{"compound": "Mg2Pt3Sn2", "space_group": "R3m", "method": "DFT (r2SCAN)", "net spin moment [μB per atom]": 0.0}
{"compound": "monoclinic AgHgSe3Tl", "space_group": "Cm, no. 8", "method": "r2SCAN+rVV10", "net spin moment [μB per atom]": 0.0}